MACE-MPA-0 (machine-learned potential) gives Ba2Sn3PbO6 [P1] a v_t (polycrystal) of 1.580 km/s and a θ_D^el of 185.6 K.
DFT-PBEsol predicts that AuLiC2 [P-6m2] has a mean electronic dielectric constant ε_∞ of 6.136 and a mean long-wavelength refractive index of 2.477.